First-principles data

ωB97M-V//r²SCAN+rVV10 predicts that the reaction Cl* + PH3 → PH2* + HCl on Si(100)-(2×1) with two Cl per dimer, one on each dimer atom (lateral cell area: 1.18 nm²) (remark: not checked against measurements) has a reaction energy between isolated reactants and isolated products of 0.46 eV.
r²SCAN+rVV10 predicts that the etch step HCl(g) → Cl (on 3 Ta) + H (on 3 Ta) (HCl breaking its H-Cl bond) on bare Ta(110) surface (lateral cell area of 1.23 nm²) (remark: not checked against measurements) has a ΔE from the separated reactants to the product of -3.92 eV.
r²SCAN+rVV10 gives the reaction O-H* + Mo(NMe2)4 → O-Mo(NMe2)3* + HNMe2 (with further changes of bonds; Mo(NMe2)4 = tetrakis(dimethylamido)molybdenum) on amorphous Ta₂O₅ with 4.7 OH/nm² (lateral cell area: 1.27 nm²) (remark: not checked against measurements; one patch of a glass that a learned potential made; other bonds change too; the slab has a lower form) a reaction energy between isolated reactants and isolated products of -2.60 eV.
r²SCAN+rVV10//rev-vdW-DF2 gives the elementary step Me-amd_ads + CH₃OH_ads → HMe-amd_ads + CH₃O_ads on the (101̄1) facet of Ru (HMe-amd: N,N'-dimethylacetamidine, Me-amd: N,N'-dimethylacetamidinate) (remark: not checked against measurements) a reaction energy with each species adsorbed separately of -0.51 eV.
optB88-vdW//rev-vdW-DF2 predicts that the dissociation of adsorbed cyclo[CH(O)CHCHCHCHCH] into adsorbed C₆H₆ and O on the Mo(110) surface (remark: not checked against measurements) has a reaction energy with each species adsorbed separately of -1.91 eV.
r²SCAN on r²SCAN+rVV10 geometries gives the reaction As-Se + H2O → As-OH + H-Se of one molecule with one As-Se bond in amorphous As₂Se₃ network (minimum over the sampled bonds of this type) (remark: the same calculation in r2SCAN+rVV10 missed its lab check on reaction energies; a learned potential made the glass; includes a lasting rearrangement of the glass) a ΔE_rxn (vs. free molecule + empty glass, negative = favourable) of 0.41 eV.
optB88-vdW//rev-vdW-DF2 gives the reaction AlH(CH3)2* → AlH(CH3)* + CH3* on Al/Sc-terminated Al3Sc(111) precovered with 16.4 Al per nm² (1.16 nm² cell) (remark: this method puts whole depositions too far uphill; the surface itself rearranges; the layer rearranges into a lower form than its reference; an adsorbed state may be short-lived) a reaction energy with each species adsorbed separately of -0.36 eV.
RPBE//rev-vdW-DF2 predicts that the reaction SiI3CH3* → SiI2CH3* + I* on Si-terminated ZrSi2(021) (axes c < a < b) (remark: not checked against measurements) has a reaction energy with each species adsorbed separately of -1.61 eV.
RPBE//rev-vdW-DF2 predicts that the dissociation of adsorbed Al(CH₃)₂Cl into adsorbed Al(CH₃)₂ and Cl on the Al/Ir-terminated IrAl(110) surface (remark: this method puts whole depositions too far uphill) has a reaction energy with each species adsorbed separately of 0.30 eV.
optB88-vdW//rev-vdW-DF2 predicts that the reaction Ir(MeCp)(chd)* → Ir(cyclo[CH2CHCHCHCHCH])(MeCp)* + H* on Ir(111) (chd: 1,3-cyclohexadiene) (remark: this method puts whole depositions too far uphill) has a reaction energy with each species adsorbed separately of -2.60 eV.
optB88-vdW//rev-vdW-DF2 gives the dissociation of adsorbed C₂H₂ into adsorbed CHC and H on the Al/Ni-terminated NiAl(110) surface (remark: not checked against measurements) a reaction energy with each species adsorbed separately of 0.51 eV.
optB88-vdW//rev-vdW-DF2 gives the reaction OH* → H* + O* on Mo/N-terminated β-Mo2N(001) (remark: not checked against measurements) a reaction energy with each species adsorbed separately of -0.33 eV.